With DFT-PBEsol, we obtain for A15 AuZr₃ in Pm3̄n, cubic a minimum optical phonon frequency ω_min at the Γ point (imaginary modes negative) of 88.86 cm-1.
Calculations on CrWS₂Se₂ in P3m1, trigonal with PET-MAD-S 1.6+D3(BJ) (machine-learned potential) yield a minimum optical phonon frequency ω_min at the Γ point (imaginary modes negative) of 20.80 cm-1.